Calculated properties

Crystal; Space group; System; Functional; Result
Sr2TeI2; No. 164; +2% biaxial strain in the (0001) plane, other dimensions held; B1WC; calculated band gap 3.72 eV
ZrAuZn2; No. 216; -; PET-OMAD-S (machine-learned potential); lowest optical phonon at the zone centre (negative if imaginary) 114.6 cm⁻¹